DFT results

| Crystal | Symmetry | Method | Volume [Å³ per atom] |
|---|---|---|---|
| Rh2SrZn | No. 166 | r2SCAN+D3(BJ)-ATM | 21.9 |